palladium chloride, neutral Pd_Cl in a sheet, simulation box of 36 atoms by HSE06 → computed largest energy gap near the Fermi level 1.270 eV, computed E_LUMO − E_HOMO 1.270 eV, cell spin magnetic moment 1 μB, max. atomic spin moment ms 0.234 μB
ScInN₂ (C2/c, monoclinic), C_N (next to 3 In and 3 Sc), sublattice concentration 1/16 by HSEsol → computed largest energy gap near the Fermi level 1.506 eV, computed E_LUMO − E_HOMO 0.000 eV, max. atomic spin moment ms 0.273 μB
InGa₃Al₂N₆ (P31m, trigonal), C_N (next to 1 Al and 3 Ga), sublattice concentration 1/18 by DD-r²SCANH → computed largest energy gap near the Fermi level 2.635 eV, computed E_LUMO − E_HOMO 0.000 eV, cell spin magnetic moment 1 μB, max. atomic spin moment ms 0.262 μB
molybdenum(VI) oxide (Pnna, orthorhombic), neutral V_Mo, simulation box of 32 atoms by HSE06 → computed largest energy gap near the Fermi level 1.676 eV, computed E_LUMO − E_HOMO 1.532 eV; vs observed: undoped MoO3 (Pnma): band gap 2.9 eV
Sc₅InGaN₇ (R3m, rhombohedral) by r²SCAN0 → computed largest energy gap near the Fermi level 2.365 eV, computed E_LUMO − E_HOMO 2.365 eV
W2RuSe4 (P-1), P substituting for Se (site 3 of 4), 1 in 16 by optB88-vdW → computed largest energy gap near the Fermi level 0.469 eV, computed E_LUMO − E_HOMO 0.000 eV
NaPb₂O₆I (P2₁/c, monoclinic), Se_O (site 1 of 3), sublattice concentration 1/24 by HSE06 → computed largest energy gap near the Fermi level 3.170 eV, computed E_LUMO − E_HOMO 3.170 eV
GaAl₆P₆As (R3m, rhombohedral), neutral V_P (site 2 of 6), simulation box of 42 atoms by PBEsol (remark: doubtful) → computed largest energy gap near the Fermi level 0.307 eV
Cs₂NbOCl₅ (I4mm, tetragonal), neutral V_Cl (site 2 of 2), simulation box of 36 atoms by r²SCAN+D3(BJ) → computed largest energy gap near the Fermi level 2.434 eV, computed E_LUMO − E_HOMO 0.000 eV
Sc₂Sb₂S₃Se₃ (R3m, rhombohedral), Cl_S (site 1 of 3), sublattice concentration 1/12 by v2-sregTM → computed largest energy gap near the Fermi level 1.154 eV, computed E_LUMO − E_HOMO 0.000 eV
weissbergite (thallium antimony sulfide) by RS-DDH → computed largest energy gap near the Fermi level 1.495 eV, computed E_LUMO − E_HOMO 1.495 eV; vs observed: band gap 1.42 eV (thermal gap, conductivity vs temperature)
scandium iodide, Ti_Sc in a sheet, sublattice concentration 1/8 by HSE06 → computed largest energy gap near the Fermi level 2.545 eV, computed E_LUMO − E_HOMO 2.545 eV, cell spin magnetic moment 1 μB, max. atomic spin moment ms 0.971 μB
KAuC₂ (P4/mmm, tetragonal), Cd_Au, sublattice concentration 1/8 by r2SCAN → computed largest energy gap near the Fermi level 1.806 eV, computed E_LUMO − E_HOMO 0.000 eV
LiCa₂AgCl₆ (R3, rhombohedral), neutral Agᵢ, simulation box of 30 atoms by M08-HX → computed largest energy gap near the Fermi level 4.706 eV, computed E_LUMO − E_HOMO 0.000 eV
Si7C4Ge3 (R3), neutral C vacancy (site 2 of 2), 42-atom cell by HSE06 → computed largest energy gap near the Fermi level 0.726 eV, computed E_LUMO − E_HOMO 0.000 eV
Sn₆SiO₈ (I4̄m2, tetragonal) by B1WC → computed largest energy gap near the Fermi level 2.319 eV, computed E_LUMO − E_HOMO 2.319 eV